Relaxed structures from a DFT study of interstitial O near the interface of amorphous SiO2 on amorphous InGaZnO4 (model 2)

They can include metastable forms and reference structures, such as a clean host or a free molecule. Learned potentials proposed many of the starting structures, and made any amorphous part.

A periodic cell (Ga20In20O151Si35Zn20, charge +1, net moment 1 μB), relaxed in r2SCAN:
246
Lattice="11 0 0 0 11 0 0 0 26.7144" pbc="T T T"
O 6.997 1.471 0.044
In 8.335 5.779 0.078
In 0.018 9.022 0.094
O 3.523 9.063 0.142
Zn 9.005 1.219 0.237
O 7.243 3.942 0.527
Zn 5.827 0.13 0.577
Zn 10.691 3.528 0.62
O 6.654 6.909 0.786
O 6.74 9.487 0.887
O 9.714 10.588 1.01
Ga 2.572 10.515 1.1
Zn 2.687 7.537 1.24
O 9.742 7.858 1.33
O 4.271 0.261 1.607
Zn 2.326 2.556 1.677
O 3.899 6.147 1.709
O 9.518 2.407 1.817
O 1.485 9.162 1.842
O 0.974 4.066 2.014
O 9.023 5.366 2.095
O 1.64 0.83 2.164
Zn 10.658 6.495 2.315
In 8.435 9.225 2.274
Zn 10.627 0.709 2.454
In 7.887 3.49 2.596
In 5.617 6.762 2.642
O 1.412 6.795 2.938
O 4.361 8.727 2.922
O 3.389 3.278 3.046
In 2.787 5.231 3.23
Ga 4.864 10.513 3.215
O 6.571 2.126 3.456
O 7.442 7.699 3.47
O 9.25 10.718 3.471
O 6.732 5.13 3.646
Ga 1.448 8.509 3.653
In 0.056 3.56 3.805
O 6.6 10.345 3.767
Ga 8.449 6.044 3.851
Zn 4.76 2.462 4.023
O 3.339 8.721 3.972
O 0.181 1.579 4.237
Zn 1.96 0.781 4.269
O 3.946 0.558 4.417
O 9.147 4.056 4.407
O 4.381 6.237 4.468
O 10.033 6.748 4.459
Ga 7.225 0.867 4.629
O 0.89 9.963 4.657
O 1.511 4.615 5.095
Zn 6.911 8.716 5.13
Zn 10.058 10.954 5.204
Ga 5.73 5.138 5.327
O 8.688 1.309 5.645
O 4.559 3.643 5.624
Ga 3.697 7.65 5.592
O 1.753 7.714 5.6
O 5.089 8.977 5.97
Ga 2.748 3.59 6.129
O 6.665 6.71 6.112
O 8.419 9.573 6.058
O 2.377 1.747 6.219
In 0.208 6.284 6.158
O 6.192 0.976 6.282
In 9.064 3.255 6.423
O 7.046 4.195 6.39
In 4.32 0.005 6.477
Ga 1.092 9.42 6.497
O 10.997 10.947 6.931
O 9.541 5.283 7.149
O 4.02 6.647 7.122
O 2.723 9.806 7.235
Zn 6.147 2.72 7.311
Ga 7.729 5.765 7.321
Zn 7.915 0.411 7.373
Ga 0.908 1.465 7.389
O 10.928 3.015 7.397
Zn 5.644 7.728 7.517
O 10.863 8.292 7.476
Ga 9.052 8.813 7.593
O 2.791 4.071 7.893
O 8.059 2.28 8.126
O 1.065 6.06 8.214
O 8.171 7.386 8.341
Ga 2.959 5.908 8.401
O 4.423 0.591 8.551
Zn 0.07 4.436 8.753
O 8.372 10.105 8.779
Zn 3.348 2.466 8.855
O 5.398 3.036 9.034
O 1.675 1.392 9.059
O 7.169 5.224 9.061
O 5.425 8.732 9.058
In 3.544 9.689 9.172
Ga 0.657 7.787 9.253
O 2.571 7.728 9.566
Ga 8.599 2.676 9.834
Ga 8.699 6.146 9.814
Ga 5.647 4.625 9.942
O 4.134 5.699 9.85
O 0.492 9.553 10.037
O 9.971 1.482 10.125
Zn 9.817 10.545 10.051
O 9.477 4.36 10.159
O 10.3 7.053 10.232
In 5.24 1.303 10.447
In 6.997 8.908 10.356
Ga 0.705 1.957 10.497
O 3.644 2.598 10.837
O 1.031 3.798 10.775
O 7.349 2.123 11.104
Ga 3.688 7.065 11.15
O 3.492 10.577 11.053
O 7.867 7.085 11.183
O 6.077 10.604 11.33
O 8.707 9.713 11.529
Ga 2.729 3.91 11.639
In 1.565 10.096 11.737
O 5.9 4.712 11.764
Zn 10.569 4.645 11.92
O 5.304 7.852 11.862
O 0.902 1.084 12.083
O 2.961 5.672 12.245
In 9.652 7.921 12.253
O 2.708 8.256 12.295
In 7.606 0.374 12.471
Zn 6.935 3.367 12.681
O 10.783 6.281 12.838
In 6.686 6.384 12.788
In 4.383 9.629 12.78
Zn 1.461 7.03 13.19
O 0.296 9.05 13.291
O 2.581 3.395 13.404
O 6.163 1.827 13.486
O 8.091 4.725 13.518
O 10.348 3.456 13.606
O 8.998 0.735 13.837
O 8.162 7.567 13.828
O 2.432 10.488 13.791
In 0.951 2.077 13.883
O 5.616 10.465 14.192
In 3.449 5.046 14.269
O 5.267 6.194 14.405
Si 1.129 9.843 14.477
Si 9.181 4.093 14.575
Si 5.607 0.982 14.767
O 0.165 0.06 14.994
O 2.165 6.484 15.084
Si 9.521 10.989 15.141
O 4.147 1.51 15.246
O 8.941 9.507 15.315
O 8.297 3.026 15.42
Si 8.164 8.105 15.355
O 4.023 8.223 15.595
O 1.634 2.463 15.726
O 9.851 5.017 15.75
Si 5.292 7.216 15.701
O 1.431 8.9 15.743
O 6.598 8.122 15.795
Si 2.52 7.756 16.049
O 6.6 1.151 16.05
Si 3.155 2.394 16.147
O 3.872 3.966 16.155
O 9.191 0.793 16.493
Si 7.986 1.864 16.495
O 8.89 7.251 16.498
O 5.081 6.207 16.951
Si 9.386 5.837 17.076
Si 4.633 4.734 17.432
O 2.552 7.522 17.63
O 3.15 1.945 17.685
O 5.891 3.874 17.881
O 8.193 5.084 17.868
O 7.976 2.437 18.002
O 10.528 6.146 18.18
O 0.73 0.783 18.428
Si 7.387 3.844 18.511
O 3.602 4.842 18.643
Si 2.002 1.773 18.804
Si 2.554 7.929 19.197
O 1.381 3.188 19.277
O 9.848 9.777 19.287
O 2.973 9.465 19.464
Si 10.839 0.053 19.586
Si 10.838 6.549 19.727
O 1.097 7.553 19.76
O 2.874 1.088 19.99
O 3.611 7.049 20.024
O 7.379 3.895 20.122
Si 3.782 5.459 20.141
O 9.911 1.135 20.383
O 0.134 5.162 20.533
O 9.672 7.421 20.463
Si 2.542 10.608 20.539
Si 9.279 8.986 20.633
Si 1.259 3.996 20.674
O 5.261 5.271 20.682
O 0.945 10.509 20.653
O 2.666 4.726 21.042
O 7.688 9.045 21.001
Si 6.48 4.472 21.344
Si 9.386 0.589 21.825
O 0.979 2.879 21.812
O 7.764 0.539 21.94
O 9.809 9.975 21.872
O 3.178 10.483 21.993
O 5.824 3.27 22.203
O 7.315 5.49 22.252
O 5.638 9.885 22.334
Si 7.231 10.012 22.251
O 10.032 1.519 22.974
Si 4.391 10.632 23.02
Si 0.451 2.276 23.202
O 4.867 1.128 23.385
O 9.57 4.964 23.427
O 8.82 7.395 23.411
Si 8.224 5.879 23.526
Si 5.278 2.669 23.577
O 7.808 9.717 23.753
O 1.377 1.228 24.05
O 3.916 3.382 24.162
O 0.453 3.49 24.261
O 0.883 6.03 24.298
Si 8.843 8.66 24.421
O 3.896 9.957 24.399
Si 10.737 4.899 24.515
O 6.439 2.894 24.701
O 3.167 7.381 24.788
O 7.489 5.644 24.92
O 10.263 9.202 24.904
Si 2.022 6.392 25.388
O 5.553 8.301 25.445
Si 3.976 8.671 25.358
Si 1.198 1.273 25.671
Si 3.447 3.546 25.697
O 8.132 8.15 25.828
O 2.729 4.979 25.896
O 10.188 4.925 26.067
O 10.784 1.839 26.227
O 2.376 2.376 26.264
Si 6.363 2.948 26.32
O 1.514 10.811 26.289
O 4.758 3.207 26.639
O 1.295 7.165 26.612
Si 6.694 8.222 26.555

A periodic cell (Ga20In20O151Si35Zn20), relaxed in r2SCAN:
246
Lattice="11 0 0 0 11 0 0 0 26.7144" pbc="T T T"
O 4.868 2.904 0.004
In 8.388 5.755 0.081
O 3.525 9.111 0.14
In 10.921 9.063 0.091
Zn 9.078 1.148 0.249
O 7.076 1.323 0.151
O 7.312 3.858 0.495
Zn 10.76 3.525 0.621
O 6.653 6.822 0.711
O 6.679 9.392 0.909
Zn 5.863 0.128 0.967
Ga 2.513 10.497 1.124
O 9.701 10.532 1.052
Zn 2.612 7.543 1.168
O 9.658 7.799 1.289
O 3.901 6.27 1.707
O 4.203 0.06 1.81
O 9.576 2.412 1.821
Zn 2.35 2.482 1.827
O 1.441 9.135 1.834
O 1.035 4.018 2.05
O 9.041 5.313 2.102
O 1.585 0.797 2.185
In 8.4 9.219 2.267
Zn 10.623 6.598 2.408
Zn 10.526 0.695 2.508
In 7.891 3.412 2.589
In 5.679 6.64 2.59
O 3.582 3.339 2.938
O 1.427 6.804 2.931
In 2.791 5.224 3.17
O 6.598 1.981 3.37
O 7.419 7.616 3.454
Ga 4.541 10.248 3.465
O 6.716 5.038 3.638
Ga 1.623 8.553 3.644
O 8.903 10.782 3.568
O 3.522 8.738 3.734
In 0.02 3.566 3.798
O 6.344 10.169 3.754
Ga 8.44 5.958 3.852
Zn 4.811 2.377 4.027
Zn 1.887 0.782 4.318
O 0.137 1.602 4.289
Ga 7.339 0.648 4.448
O 9.116 4.05 4.415
O 4.406 6.224 4.422
O 3.84 0.61 4.501
O 10.007 6.729 4.45
O 0.894 9.973 4.633
O 1.512 4.606 5.078
Zn 6.864 8.66 5.123
Zn 10.047 0.038 5.184
Ga 5.7 5.114 5.331
O 1.776 7.737 5.547
Ga 3.707 7.687 5.465
O 4.544 3.61 5.61
O 8.615 1.32 5.668
O 5.022 8.987 5.981
Ga 2.739 3.591 6.137
In 0.224 6.302 6.121
O 6.634 6.704 6.121
O 8.295 9.546 6.106
O 6.16 0.938 6.235
O 2.337 1.771 6.293
In 9.015 3.221 6.426
O 7.019 4.199 6.409
In 4.288 0.045 6.517
Ga 1.073 9.444 6.474
O 3.967 6.648 7.043
O 10.968 10.935 6.952
O 9.534 5.28 7.13
Zn 7.84 0.368 7.306
Zn 6.125 2.666 7.267
Ga 7.715 5.766 7.324
O 2.677 9.85 7.265
Ga 0.866 1.455 7.428
O 10.866 2.991 7.434
O 10.85 8.287 7.448
Zn 5.561 7.72 7.5
Ga 9.031 8.811 7.585
O 2.784 4.088 7.899
O 8.019 2.249 8.144
O 1.051 6.071 8.186
Ga 2.954 5.925 8.369
O 8.182 7.374 8.357
O 4.407 0.592 8.589
Zn 10.984 4.483 8.676
O 8.355 10.1 8.794
Zn 3.32 2.479 8.869
O 5.382 3.041 9.005
O 1.649 1.407 9.1
O 7.171 5.218 9.072
O 5.404 8.707 9.066
Ga 0.645 7.788 9.23
In 3.528 9.685 9.176
O 2.557 7.722 9.556
Ga 8.586 2.678 9.82
O 4.141 5.722 9.825
Ga 8.694 6.15 9.818
Ga 5.634 4.62 9.925
O 0.482 9.545 10.042
Zn 9.819 10.555 10.023
O 9.947 1.487 10.181
O 9.478 4.362 10.157
O 10.312 7.04 10.239
In 7.021 8.931 10.309
In 5.26 1.319 10.428
Ga 0.68 1.976 10.531
O 1.036 3.794 10.846
O 3.672 2.615 10.851
O 7.337 2.136 11.107
Ga 3.686 7.062 11.138
O 3.486 10.569 11.061
O 7.87 7.106 11.182
O 6.086 10.608 11.322
O 8.721 9.723 11.532
Ga 2.736 3.897 11.668
In 1.56 10.098 11.738
O 5.898 4.722 11.755
Zn 10.575 4.663 11.915
O 5.293 7.846 11.876
O 0.907 1.085 12.11
In 9.658 7.931 12.244
O 2.976 5.668 12.254
O 2.699 8.25 12.287
In 7.629 0.386 12.448
Zn 6.923 3.375 12.677
In 6.686 6.397 12.774
In 4.394 9.631 12.765
O 10.777 6.288 12.858
Zn 1.465 7.027 13.183
O 0.3 9.052 13.303
O 2.609 3.393 13.442
O 6.186 1.824 13.499
O 8.092 4.726 13.52
O 10.356 3.456 13.618
O 8.997 0.738 13.847
O 8.167 7.571 13.833
O 2.445 10.481 13.798
In 0.964 2.087 13.902
O 5.614 10.459 14.199
In 3.471 5.059 14.276
O 5.291 6.194 14.42
Si 1.14 9.844 14.482
Si 9.184 4.095 14.574
Si 5.625 0.975 14.771
O 0.174 0.06 15.002
O 2.181 6.488 15.1
Si 9.531 10.994 15.144
O 4.17 1.513 15.259
O 8.948 9.514 15.328
O 8.298 3.035 15.431
Si 8.18 8.107 15.358
O 4.043 8.224 15.606
Si 5.312 7.217 15.712
O 1.653 2.442 15.755
O 9.861 5.016 15.75
O 6.619 8.119 15.819
O 1.446 8.905 15.754
O 6.617 1.141 16.06
Si 2.538 7.763 16.057
Si 3.177 2.39 16.163
O 3.883 3.967 16.174
O 9.209 0.804 16.497
Si 7.997 1.867 16.499
O 8.921 7.26 16.5
O 5.096 6.209 16.963
Si 9.404 5.84 17.074
Si 4.648 4.736 17.443
O 2.579 7.541 17.643
O 3.196 1.935 17.704
O 5.906 3.877 17.895
O 8.202 5.095 17.861
O 7.989 2.444 18.008
O 10.547 6.132 18.184
O 0.787 0.77 18.445
Si 7.406 3.854 18.515
O 3.625 4.848 18.662
Si 2.057 1.757 18.83
Si 2.573 7.934 19.212
O 1.436 3.175 19.295
O 9.902 9.767 19.277
O 2.993 9.463 19.507
Si 10.877 0.05 19.593
Si 10.864 6.54 19.729
O 1.112 7.557 19.76
O 2.92 1.07 20.025
O 3.619 7.05 20.045
O 7.415 3.922 20.125
Si 3.816 5.464 20.158
O 9.936 1.134 20.366
O 0.185 5.157 20.532
O 9.696 7.415 20.459
Si 9.307 8.984 20.617
Si 2.563 10.6 20.592
Si 1.304 3.986 20.691
O 5.31 5.311 20.673
O 0.965 10.519 20.684
O 7.707 9.05 20.937
O 2.715 4.712 21.065
Si 6.558 4.566 21.347
Si 9.397 0.596 21.809
O 1.01 2.863 21.817
O 7.774 0.542 21.888
O 9.813 9.979 21.858
O 3.164 10.457 22.065
O 7.427 5.606 22.189
O 5.63 9.887 22.236
Si 7.226 10.014 22.181
O 5.936 3.441 22.308
O 10.033 1.54 22.955
Si 4.459 10.707 22.978
O 4.958 1.222 23.092
Si 0.465 2.272 23.212
O 9.641 4.969 23.411
O 8.897 7.421 23.41
Si 8.309 5.906 23.512
Si 5.389 2.678 23.588
O 7.757 9.704 23.684
O 1.36 1.185 24.042
O 0.912 6.071 24.211
O 4.021 3.29 24.268
O 0.518 3.498 24.253
Si 8.811 8.698 24.403
Si 10.807 4.911 24.509
O 2.944 7.914 24.505
O 4.14 10.249 24.496
O 6.54 2.728 24.74
O 7.571 5.624 24.893
O 10.198 9.296 24.885
Si 1.991 6.781 25.166
Si 3.978 8.873 25.33
O 5.462 8.221 25.431
O 3.235 5.736 25.594
Si 1.188 1.168 25.668
Si 3.557 3.225 25.804
O 8.064 8.178 25.775
O 10.267 4.936 26.06
O 10.813 1.828 26.213
O 2.654 4.544 26.221
O 2.469 2.089 26.296
O 1.442 10.7 26.277
Si 6.473 2.772 26.363
O 1.238 7.334 26.476
Si 6.636 8.176 26.525

A periodic cell (Ga20In20O151Si35Zn20, charge +1, net moment 1 μB), relaxed in HSE06:
246
Lattice="11 0 0 0 11 0 0 0 26.7144" pbc="T T T"
In 8.338 5.643 0.043
In 10.914 9.108 0.035
O 6.915 1.398 0.134
O 3.421 9.113 0.105
Zn 8.969 1.181 0.219
O 7.192 3.88 0.534
Zn 10.673 3.529 0.637
O 6.804 6.868 0.82
Zn 5.859 0.08 0.937
O 6.797 9.412 1
O 9.701 10.588 0.996
Ga 2.499 10.578 1.124
Zn 2.454 7.686 1.157
O 4.218 6.79 1.411
O 9.839 7.887 1.381
O 4.232 5.478 1.544
Zn 2.292 2.621 1.692
O 4.211 0.03 1.803
O 9.482 2.41 1.784
O 1.394 9.239 1.859
O 0.938 4.125 2.064
O 9.071 5.316 2.051
O 1.609 0.909 2.167
Zn 10.802 6.503 2.276
In 8.561 9.258 2.308
Zn 10.535 0.768 2.456
In 7.867 3.438 2.601
In 5.955 6.769 2.723
O 1.671 6.828 2.829
O 3.457 3.332 2.985
O 6.581 2.045 3.423
In 2.778 5.186 3.423
Ga 4.568 10.305 3.486
O 7.646 7.677 3.566
O 8.931 10.856 3.567
O 6.817 5.109 3.684
Ga 1.651 8.599 3.659
O 3.546 8.796 3.722
In 0.035 3.606 3.844
Ga 8.621 5.942 3.838
O 6.361 10.212 3.81
Zn 4.777 2.42 4.031
Zn 1.911 0.839 4.276
O 0.157 1.648 4.267
O 4.479 6.323 4.271
O 10.259 6.608 4.337
O 9.127 4.053 4.402
O 3.857 0.648 4.528
Ga 7.352 0.707 4.469
O 0.932 10.018 4.643
O 1.528 4.627 5.131
Zn 10.075 0.113 5.183
Zn 6.915 8.74 5.183
Ga 5.744 5.16 5.342
Ga 3.732 7.756 5.433
O 4.487 3.764 5.514
O 1.802 7.759 5.494
O 8.629 1.381 5.681
O 5.043 9.02 5.985
O 6.61 6.727 6.138
O 8.368 9.59 6.131
Ga 2.758 3.623 6.21
In 0.243 6.349 6.176
O 6.181 0.97 6.275
O 2.36 1.821 6.319
O 7.013 4.212 6.428
In 4.317 0.079 6.544
In 9.039 3.274 6.455
Ga 1.101 9.508 6.48
O 0.002 10.991 6.946
O 9.516 5.338 7.019
O 3.956 6.644 6.958
Zn 7.898 0.391 7.322
Zn 6.219 2.667 7.347
Ga 7.725 5.8 7.321
O 2.717 9.862 7.266
Ga 0.881 1.507 7.442
O 10.898 3.057 7.449
O 10.895 8.326 7.44
Zn 5.526 7.73 7.51
Ga 9.068 8.836 7.618
O 2.813 4.133 7.953
O 8.078 2.278 8.168
O 1.063 6.088 8.188
O 8.218 7.386 8.34
Ga 2.98 5.994 8.365
O 4.417 0.622 8.61
Zn 0.135 4.45 8.802
O 8.379 10.11 8.812
Zn 3.339 2.497 8.906
O 5.407 3.067 9.039
O 1.658 1.446 9.106
O 7.202 5.243 9.062
O 5.417 8.739 9.061
Ga 0.663 7.826 9.246
In 3.549 9.716 9.192
O 2.572 7.738 9.522
O 4.211 5.803 9.784
Ga 8.713 6.175 9.819
Ga 8.617 2.695 9.857
Ga 5.668 4.663 9.927
O 0.498 9.574 10.057
Zn 9.813 10.559 10.077
O 9.967 1.496 10.203
O 9.496 4.385 10.165
O 10.314 7.085 10.226
In 7.01 8.945 10.333
In 5.287 1.353 10.446
Ga 0.698 1.96 10.557
O 1.037 3.798 10.818
O 3.693 2.628 10.876
O 7.358 2.144 11.123
Ga 3.711 7.067 11.145
O 3.475 10.559 11.073
O 7.868 7.118 11.18
O 6.088 10.635 11.302
O 8.7 9.721 11.552
Ga 2.729 3.894 11.681
O 5.932 4.748 11.748
In 1.563 10.095 11.762
Zn 10.557 4.648 11.947
O 5.302 7.87 11.88
O 0.932 1.091 12.136
O 3.014 5.657 12.231
In 9.641 7.935 12.26
O 2.7 8.239 12.264
In 7.599 0.381 12.475
Zn 6.918 3.384 12.691
O 10.778 6.302 12.822
In 6.684 6.411 12.784
In 4.374 9.627 12.77
Zn 1.457 7.042 13.189
O 0.303 9.041 13.304
O 2.555 3.429 13.448
O 6.176 1.827 13.496
O 10.331 3.441 13.622
O 8.077 4.715 13.561
O 8.158 7.562 13.837
O 2.438 10.447 13.806
O 8.964 0.673 13.873
In 0.941 2.095 13.923
O 5.601 10.469 14.168
In 3.458 5.068 14.28
O 5.268 6.207 14.41
Si 1.128 9.831 14.494
Si 9.168 4.069 14.599
Si 5.609 0.974 14.762
O 0.159 0.045 15.002
O 2.173 6.497 15.078
O 4.155 1.516 15.235
Si 9.518 10.946 15.167
O 8.308 2.991 15.45
Si 8.162 8.077 15.371
O 8.984 9.451 15.359
O 4.025 8.218 15.621
Si 5.295 7.217 15.713
O 1.65 2.441 15.752
O 9.858 4.984 15.764
O 6.596 8.129 15.799
O 1.429 8.893 15.763
O 6.595 1.12 16.049
Si 2.522 7.753 16.061
Si 3.174 2.39 16.152
O 3.883 3.962 16.157
O 9.178 0.749 16.515
Si 7.978 1.823 16.509
O 8.841 7.186 16.511
O 5.093 6.197 16.951
Si 9.395 5.799 17.09
Si 4.651 4.725 17.431
O 2.55 7.497 17.636
O 3.188 1.926 17.684
O 5.916 3.876 17.868
O 8.246 5.022 17.916
O 7.952 2.386 18.018
O 10.553 6.147 18.16
O 0.767 0.752 18.403
Si 7.395 3.803 18.527
O 3.627 4.82 18.645
Si 2.032 1.741 18.791
Si 2.571 7.896 19.203
O 9.876 9.75 19.236
O 1.405 3.153 19.259
Si 10.861 0.026 19.546
O 2.987 9.429 19.469
Si 10.852 6.524 19.713
O 1.123 7.507 19.775
O 2.894 1.049 19.978
O 3.637 7.021 20.02
O 7.363 3.85 20.135
Si 3.786 5.431 20.144
O 9.924 1.11 20.323
O 9.687 7.406 20.432
O 0.125 5.122 20.498
Si 2.548 10.576 20.532
Si 1.257 3.967 20.648
Si 9.288 8.969 20.575
O 0.952 10.485 20.626
O 5.246 5.218 20.715
O 7.694 9.032 20.919
O 2.649 4.713 21.026
Si 6.48 4.436 21.36
Si 9.384 0.571 21.758
O 0.981 2.849 21.782
O 9.8 9.959 21.814
O 7.766 0.523 21.857
O 3.16 10.45 21.995
O 5.861 3.24 22.246
O 7.309 5.476 22.241
O 5.637 9.888 22.226
Si 7.23 10 22.163
O 10.019 1.498 22.912
Si 4.409 10.594 22.98
Si 0.433 2.249 23.162
O 4.857 1.093 23.355
O 9.561 4.97 23.41
O 8.79 7.389 23.387
Si 8.214 5.875 23.51
Si 5.282 2.617 23.592
O 7.78 9.704 23.672
O 1.339 1.214 24.039
O 3.922 3.347 24.157
O 0.427 3.466 24.21
O 0.908 5.983 24.235
Si 8.819 8.671 24.37
O 3.983 9.889 24.357
Si 10.741 4.881 24.476
O 6.419 2.799 24.747
O 3.179 7.371 24.794
O 10.244 9.211 24.824
O 7.486 5.637 24.905
Si 2.016 6.38 25.337
Si 3.98 8.661 25.381
O 5.53 8.247 25.599
Si 1.147 1.301 25.655
Si 3.426 3.528 25.676
O 8.137 8.201 25.8
O 2.75 4.985 25.872
O 10.208 4.906 26.032
O 10.735 1.867 26.198
O 2.32 2.405 26.244
O 1.464 10.852 26.294
Si 6.308 2.856 26.361
O 1.22 7.136 26.527
O 4.708 3.16 26.643
Si 6.755 8.21 26.611

A periodic cell (Ga20In20O151Si35Zn20), relaxed in HSE06:
246
Lattice="11 0 0 0 11 0 0 0 26.7144" pbc="T T T"
In 8.332 5.608 0.036
In 10.934 9.069 0.044
O 6.9 1.357 0.124
O 3.445 9.149 0.088
Zn 8.954 1.136 0.209
O 7.193 3.848 0.534
Zn 10.652 3.496 0.631
O 6.848 6.852 0.785
Zn 5.831 0.041 0.926
O 6.793 9.396 0.975
O 9.699 10.55 0.981
Ga 2.498 10.562 1.108
Zn 2.519 7.657 1.204
O 4.221 6.833 1.355
O 9.83 7.856 1.375
Zn 2.263 2.617 1.712
O 4.21 5.402 1.713
O 4.198 0.03 1.819
O 9.454 2.367 1.753
O 1.41 9.217 1.842
O 0.911 4.121 2.026
O 9.068 5.293 2.049
O 1.583 0.884 2.14
Zn 10.799 6.476 2.269
In 8.535 9.217 2.291
Zn 10.528 0.75 2.438
In 7.888 3.423 2.617
In 5.847 6.667 2.634
O 1.615 6.827 2.887
O 3.251 3.193 3.216
In 2.862 5.215 3.337
O 6.578 2.036 3.423
O 7.56 7.643 3.513
Ga 4.555 10.279 3.49
O 8.929 10.822 3.548
O 6.816 5.082 3.688
Ga 1.63 8.6 3.656
Ga 8.577 5.967 3.804
O 3.515 8.796 3.765
O 6.35 10.195 3.8
In 0.105 3.633 3.866
Zn 4.779 2.397 4.054
Zn 1.929 0.879 4.24
O 0.158 1.66 4.248
Ga 7.356 0.672 4.432
O 9.168 4.048 4.393
O 4.486 6.325 4.367
O 10.189 6.644 4.363
O 3.856 0.618 4.542
O 0.913 10.027 4.633
O 1.545 4.681 5.14
Zn 6.897 8.696 5.146
Zn 10.098 0.119 5.154
Ga 5.763 5.171 5.342
O 1.786 7.788 5.531
Ga 3.724 7.754 5.455
O 4.561 3.729 5.58
O 8.617 1.345 5.654
O 5.044 9.02 6.002
In 0.263 6.361 6.135
O 8.323 9.571 6.13
Ga 2.784 3.637 6.167
O 6.633 6.726 6.168
O 6.166 0.975 6.281
O 2.367 1.837 6.313
In 9.022 3.244 6.403
O 7.056 4.223 6.429
In 4.313 0.068 6.545
Ga 1.097 9.511 6.471
O 0 10.996 6.94
O 3.943 6.684 7.013
O 9.555 5.323 7.09
Zn 7.864 0.381 7.296
Zn 6.184 2.689 7.308
Ga 7.743 5.792 7.341
O 2.701 9.88 7.283
Ga 0.89 1.512 7.425
O 10.869 3.032 7.394
Zn 5.536 7.738 7.516
O 10.882 8.34 7.453
Ga 9.06 8.838 7.603
O 2.825 4.135 7.923
O 8.065 2.272 8.149
O 1.056 6.106 8.186
Ga 2.963 5.972 8.374
O 8.225 7.391 8.36
O 4.407 0.619 8.618
Zn 10.936 4.537 8.62
O 8.373 10.115 8.807
Zn 3.328 2.516 8.897
O 5.412 3.073 9.029
O 1.642 1.474 9.106
O 7.187 5.26 9.084
O 5.416 8.735 9.081
Ga 0.654 7.826 9.242
In 3.545 9.709 9.194
O 2.562 7.744 9.556
Ga 8.608 2.701 9.829
O 4.175 5.78 9.813
Ga 8.7 6.193 9.838
Ga 5.65 4.662 9.932
Zn 9.825 10.576 10.047
O 9.494 4.395 10.143
O 0.494 9.576 10.06
O 9.957 1.51 10.21
O 10.312 7.088 10.248
In 7.032 8.974 10.308
In 5.29 1.357 10.423
Ga 0.687 1.989 10.558
O 3.71 2.641 10.873
O 1.046 3.785 10.92
O 7.36 2.161 11.116
O 3.472 10.556 11.078
Ga 3.685 7.072 11.152
O 7.861 7.145 11.193
O 6.096 10.646 11.302
O 8.714 9.741 11.543
Ga 2.746 3.889 11.706
O 5.925 4.757 11.759
In 1.557 10.101 11.761
Zn 10.579 4.672 11.933
O 5.276 7.863 11.899
O 0.921 1.09 12.133
O 2.998 5.664 12.258
In 9.64 7.952 12.263
O 2.683 8.247 12.288
In 7.623 0.405 12.446
Zn 6.916 3.393 12.689
O 10.757 6.311 12.848
In 6.674 6.428 12.783
In 4.374 9.632 12.765
Zn 1.446 7.04 13.194
O 0.292 9.055 13.313
O 6.195 1.824 13.498
O 2.617 3.412 13.478
O 10.337 3.446 13.63
O 8.075 4.718 13.572
O 8.149 7.577 13.847
O 2.433 10.464 13.813
O 8.95 0.663 13.888
In 0.96 2.109 13.908
O 5.584 10.467 14.18
In 3.472 5.086 14.284
O 5.281 6.218 14.43
Si 1.126 9.843 14.497
Si 9.172 4.071 14.6
Si 5.615 0.974 14.758
O 0.158 0.052 15.016
O 2.173 6.5 15.089
O 4.168 1.532 15.235
Si 9.521 10.944 15.177
Si 8.161 8.082 15.381
O 8.998 9.446 15.387
O 8.313 2.995 15.458
O 4.025 8.226 15.634
Si 5.299 7.232 15.728
O 1.652 2.442 15.751
O 9.862 4.983 15.772
O 6.596 8.149 15.82
O 1.431 8.902 15.766
O 6.598 1.117 16.051
Si 3.179 2.404 16.142
Si 2.52 7.76 16.063
O 3.885 3.979 16.163
O 9.179 0.749 16.526
Si 7.98 1.822 16.509
O 8.824 7.175 16.519
O 5.097 6.213 16.968
Si 9.4 5.797 17.096
Si 4.658 4.735 17.434
O 2.547 7.498 17.639
O 3.198 1.943 17.676
O 5.928 3.887 17.86
O 8.269 5.013 17.942
O 7.948 2.379 18.021
O 10.564 6.161 18.156
O 0.78 0.765 18.392
Si 7.399 3.796 18.533
O 3.64 4.822 18.654
Si 2.044 1.754 18.782
Si 2.58 7.902 19.202
O 9.892 9.76 19.224
O 1.417 3.164 19.256
Si 10.875 0.036 19.535
O 2.998 9.436 19.455
Si 10.862 6.532 19.71
O 1.136 7.511 19.783
O 2.909 1.058 19.964
O 3.651 7.03 20.017
O 7.349 3.829 20.14
Si 3.796 5.44 20.15
O 9.941 1.124 20.309
O 9.698 7.419 20.422
O 0.131 5.127 20.491
Si 2.564 10.585 20.52
Si 1.266 3.974 20.648
Si 9.302 8.983 20.566
O 0.968 10.495 20.611
O 5.254 5.227 20.725
O 7.71 9.049 20.906
O 2.653 4.728 21.028
Si 6.483 4.433 21.369
Si 9.399 0.586 21.746
O 7.781 0.539 21.834
O 0.994 2.852 21.775
O 9.82 9.976 21.797
O 3.181 10.455 21.977
O 7.34 5.472 22.221
O 5.657 9.901 22.216
Si 7.249 10.016 22.157
O 5.853 3.251 22.264
O 10.03 1.514 22.899
Si 4.421 10.593 22.976
Si 0.446 2.259 23.163
O 4.859 1.095 23.35
O 9.597 4.998 23.393
O 8.783 7.407 23.359
Si 8.237 5.884 23.496
Si 5.277 2.618 23.61
O 7.818 9.731 23.655
O 1.348 1.219 24.032
O 3.919 3.341 24.179
O 0.443 3.48 24.2
O 0.924 5.996 24.266
O 3.988 9.87 24.333
Si 8.836 8.676 24.362
Si 10.757 4.892 24.482
O 6.419 2.792 24.756
O 3.185 7.369 24.801
O 10.271 9.187 24.816
O 7.507 5.627 24.881
Si 2.036 6.38 25.375
Si 3.994 8.656 25.383
O 5.55 8.249 25.56
Si 1.141 1.291 25.653
Si 3.425 3.519 25.706
O 8.143 8.215 25.776
O 2.753 4.974 25.888
O 10.205 4.892 26.026
O 10.716 1.85 26.166
O 2.304 2.401 26.252
O 1.46 10.842 26.277
Si 6.303 2.823 26.375
O 1.247 7.142 26.562
Si 6.76 8.19 26.59
O 4.701 3.099 26.658
